r²SCAN ΔSCF predicts that Nb on Hf's site next to Y on Hf's site in monoclinic HfO2 (P21/c) (charge 0, atom: Nb with 7 O at 1.89 to 2.25 Å, part of the defect) (remark: such values missed their lab check, which had only other elements) has a core-level Nb 3d binding-energy shift (relative to Nb on Hf's site at charge +1) of -0.29 eV, an initial-state part of the Nb 3d shift (relative to Nb on Hf's site at charge +1) of -0.33 eV and a final-state (screening) part of the Nb 3d shift (relative to Nb on Hf's site at charge +1) of 0.04 eV.
DD-PBE0 on HSE06 geometries gives a substitutional S dopant next to a substitutional Sn dopant (S_{Si}–Sn_{Si}) in Si-I (charge +1, spin 1/2, about C3v symmetry, nucleus: Si with 3 Si at 2.34 to 2.35 Å and 1 S at 2.41 Å, with the most spin, mean of 3 alike) (remark: probably depends on the cell's size; the isotropic part lacks core polarization) an isotropic ²⁹Si hyperfine coupling a of -24.4 MHz and an axial ²⁹Si hyperfine coupling b (A∥ = a + 2b) of -12.2 MHz.
r²SCAN ΔSCF on r²SCAN+rVV10 geometries predicts that an O atom (in C4H10AlO3; bonded to 2 O) of the adsorbed product of the step O-AlEt2* + O3 → O-AlEt(CH2CH2-OOOH)* (earlier: AlEt3 monomer binds at O-H and loses Et as C2H6) on OH-terminated α-cristobalite SiO2(101) bearing 4.9 single Si–OH groups per square nanometer (adsorbed at an areal density of 0.61/nm²) (remark: its lab check passed, but had no case like this; the product may have lower forms) has an initial-state part of the O 1s shift (relative to the substrate's own line) of 2.58 eV.
RPBE//rev-vdW-DF2 predicts that NH2 on the Al-terminated (110) surface of D0₂₃ ZrAl3 (remark: the same calculation in rev-vdW-DF2 missed its lab check) has a formation energy (against NH3(g) and H2(g)) of -1.15 eV.
PBEsol on HSE06 geometries gives Ga on the Hf site next to a H interstitial (Ga_{Hf}–H_{i}) in HfZrO4 (Pc) (polar orthorhombic phase, Hf and Zr in alternate (001) planes, charge +1, spin 1/2, about C1 symmetry, nucleus: Hf with 7 O at 2.02 to 2.23 Å, 2.02 Å from the atom with the most spin) (remark: a lower, rearranged state exists; the isotropic part lacks core polarization) an isotropic ¹⁷⁷Hf hyperfine coupling a of -19.8 MHz and an axial ¹⁷⁷Hf hyperfine coupling b (A∥ = a + 2b) of 0.29 MHz.
DD-PBE0 on HSE06 geometries gives Nb on the Zr site next to a H interstitial (Nb_{Zr}–H_{i}) in monoclinic ZrO2 (q = -1, S = 1/2, approximately C1 symmetry) a net spin on all the H atoms of 0.00 electrons, a net spin on all the Nb atoms of 0.78 electrons, a net spin on all the O atoms of 0.18 electrons and a net spin on all the Zr atoms of 0.05 electrons.
DD-PBE0 on HSE06 geometries gives Ni on the Sn site (Ni_{Sn}) in rutile SnO2 (P4_2/mnm) (charge -1, spin 3/2, about D2h symmetry) (remark: the ground state is unsure) a net spin on all the Ni atoms of 2.20 electrons, a net spin on all the O atoms of 0.79 electrons and a net spin on all the Sn atoms of 0.01 electrons.
r²SCAN+rVV10 gives the etch reaction CuCl(s) + Htfac(g) → Cu(tfac)(g) + HCl(g) (tfac = trifluoroacetylacetonate) of CuCl (bulk) (F-43m) an overall reaction energy per atom removed of 2.67 eV.
optB88-vdW//rev-vdW-DF2 gives CHOH adsorbed on Ru(10-15) precovered with 1.8 (Cp) per nm² (1.69 nm² cell) (remark: the same calculation in rev-vdW-DF2 missed its lab check on clean surfaces; the clean surface's cell may differ in width) a change in adsorption energy from the clean surface (positive if weaker) of -0.08 eV.
TASK predicts that W_Hf defect near the interface between amorphous HfO2 and the amorphous SiO2 beneath it (7-coordinated site (all O) in amorphous HfO2, 0.3 Å away from interface 2) (remark: one site in one model; the same calculation in HSE06 missed its lab check) has a transition level above valence band of amorphous HfO2 (0/-1) of 4.16 eV.
LAK on r²SCAN geometries predicts that an O atom (bonded to 3 In and 1 Zn at 2.10 to 2.20 Å) in indium zinc oxide (amorphous, 2 In per 1 Zn) (pristine structure from quench run 6) (remark: such values missed their lab check; a learned potential made the glass) has a quadrupole coupling C_Q of ¹⁷O of -2.00 MHz.
r²SCAN molecular dynamics gives one impact of a neutral 50 eV Ar atom on β-Si3N4(0001) with 6.0 NH2 and 6.0 NH per nm² after 6.0 NH2 per nm² were exchanged for Cl (incidence normal to the surface, impact site 0.1 Å from the uppermost Si atom, passing 1.00 Å from Cl sitting 1.7 Å above the top and 0.10 Å from Si sitting 0.1 Å below the top, target at 0 K, depths relative to the host's topmost atom, positive down) (remark: one trajectory, not a mean) a distance from the projectile to its nearest atom (at 32.1 fs) of 1.97 Å, a distance from the projectile to its nearest atom (at 72.7 fs) of 2.40 Å, a distance from the projectile to its nearest atom (at 125.9 fs) of 2.34 Å, a distance from the projectile to its nearest atom (at 191.3 fs) of 3.25 Å and a distance from the projectile to its nearest atom (at 238.8 fs) of 3.86 Å.
DD-r²SCAN gives N on O's site next to a vacancy of O in alpha-Al2O3 (R-3c) (net spin 1 μB at charge +2 and 0 μB at charge +1, in a metastable form at charge +1) (remark: such values missed their lab check) a relaxation energy (charge +2, from the geometry of charge +1) of 1.65 eV, a Huang Rhys factor (charge +2, from the geometry of charge +1) of 25, an effective phonon energy (charge +2, along the +2/+1 configuration coordinate) of 59 meV, a relaxation energy (charge +1, from the geometry of charge +2) of 1.68 eV, a Huang Rhys factor (charge +1, from the geometry of charge +2) of 24 and an effective phonon energy (charge +1, along the +2/+1 configuration coordinate) of 64 meV.
ωB97M-V/SMD//B3LYP-D4 gives the fourth TS on the aqueous pathway for F⁻-induced Si–O bond cleavage in the SiF3–OSiH3 cluster representing SiO2 (2 further explicit waters, etchant at 1 mol/L, associative path; at this point: Si-O breaks) a Si-O Wiberg bond order (bond to the leaving group) of 0.09, an intrinsic atomic orbital charge on the central Si of 2.02 e and an intrinsic atomic orbital charge on the leaving O of -0.90 e.
r²SCAN with semicore states predicts that an O atom (bonded to 2 In and 1 Ga at 1.88 to 2.24 Å) in indium gallium oxide (amorphous, 2 In per 1 Ga) (pristine structure from quench run 6) (remark: such values missed their lab check; a learned potential made the glass) has a quadrupole coupling C_Q of ¹⁷O of 4.42 MHz.
r²SCAN+rVV10 + harmonic transition-state theory on rescaled r²SCAN geometries and vibrations predicts that F interstitial migration in tetragonal Ta4N5 (I4/m) (kick-out path with F replacing lattice N, fastest axis [001]) (remark: not checked against measurements; the barrier for three-dimensional diffusion is at rougher settings; one hop wasn't confirmed by a DFT saddle, so a barrier may be higher; most of the impurity would be trapped at vacancies, so a measured diffusivity would be lower) has a log10 of the diffusivity in m²/s (100 °C) of -48.1, a log10 of the diffusivity in m²/s (400 °C) of -29.4, a log10 of the diffusivity in m²/s (800 °C) of -20.7, an activation energy of diffusion (Arrhenius slope at 400 °C) of 3.11 eV and a log10 of the diffusion prefactor D0 in m²/s (400 °C) of -6.1.
r2SCAN predicts that an O atom (bonded to 1 Ga and 3 Zn; 2.98 Å from the defect) at an O vacancy (charge +2; the missing O was bonded to 1 In and 3 Zn; nearest metals Zn at 1.8 Å, Zn at 2.0 Å, Zn at 2.2 Å, In at 2.4 Å and Ga at 3.5 Å) in amorphous In-Ga-Zn oxide (In:Ga:Zn = 1:1:4) (remark: not checked against measurements; a learned potential made the glass; without the cell's charged background, about 0.2 eV higher per unit of positive charge; with the core hole its sign may differ) has an initial-state O 1s binding-energy shift (relative to its element's mean in the defect-free film) of 0.30 eV and an initial-state O 1s binding-energy shift (relative to the same atom without the defect) of -0.02 eV.
ωB97M-V/SMD//B3LYP-D4 gives INT2 for Si–O cleavage by H3PO4 in the SiO2 cluster model Si(OSiH3)F2-OSiH3 in aqueous solution (6 further explicit waters, etchant at 1 mol/L, associative path; at this point: adduct) a Si-O Wiberg bond order (bond to the leaving group) of 0.35, an intrinsic atomic orbital charge on the central Si of 1.99 e and an intrinsic atomic orbital charge on the leaving O of -0.84 e.
r2SCAN predicts that an In atom (bonded to 6 O; 3.75 Å from the defect) at interstitial H (charge +1; as a hydroxyl; nearest metals Ga at 2.5 Å, Ga at 2.7 Å, Ga at 2.7 Å, In at 2.7 Å and Ga at 3.3 Å) in amorphous In-Ga oxide (In:Ga = 1:2) (remark: not checked against measurements; a learned potential made the glass; without the cell's charged background, about 0.2 eV higher per unit of positive charge; with the core hole its sign may differ) has an initial-state In 1s binding-energy shift (relative to its element's mean in the defect-free film) of -0.01 eV and an initial-state In 1s binding-energy shift (relative to the same atom without the defect) of 0.08 eV.
r²SCAN+rVV10 predicts that the removal of one surface atom as NH3(g) on initially clean GaN(10-10) after adsorption of 8.1 H atoms per nm² (surface unit cell of 0.99 nm²) (remark: not checked against measurements; an upper bound) has a removal energy (at the easiest site found, with any ligands taken from the surface) of 4.04 eV.
PW6B95-D3(BJ)//ωB97X-D3(BJ) predicts that the pre-reaction complex of the gas-phase oxidative addition Pt(CH3)2(CO) + HI → PtH(CH3)2I(CO) (S = 0) (remark: not checked against measurements) has an enthalpy at 298 K relative to the separated reactants of -53.6 kJ/mol.
r²SCAN+rVV10//rev-vdW-DF2 predicts that the bond scission step Si2H6* → SiH3SiH2* + H* on the Co/Si-terminated (100) facet of CoSi at an initial coverage of 8.5 Cl* per nm² (1.17 nm² surface supercell) (remark: the same calculation in rev-vdW-DF2 missed its lab check on clean surfaces' barriers; the layer rearranges into a higher form than its reference, and a lower one may exist; the slab's lower magnetic state isn't used) has an energy of the transition state relative to the gas-phase reactant of 0.66 eV.
r²SCAN+rVV10//rev-vdW-DF2 gives the reaction Al(CH3)3* → Al(CH3)2* + CH3* on Al/Ni-terminated NiAl(110) precovered with 3.2 PF3 per nm² (0.94 nm² surface supercell) (remark: the same calculation in rev-vdW-DF2 missed its lab check on clean surfaces' barriers; it may split as it lands) an activation barrier from the adsorbed reactant of 0.03 eV.
r²SCAN+rVV10//rev-vdW-DF2 gives Rh(hfac)(CO)2 adsorbed on Rh(111) precovered with 23.5 B per nm² (1.57 nm² cell, hfac: hexafluoroacetylacetonate) (remark: the same calculation in rev-vdW-DF2 missed its lab check on clean surfaces; the surface itself rearranges; the layer has a lower arrangement that the search missed; the search may have missed a lower arrangement of the layer; the slab's lower magnetic state isn't used) an adsorption energy (negative if bound) of -3.72 eV and a change in adsorption energy from the clean surface (positive if weaker) of 0.54 eV.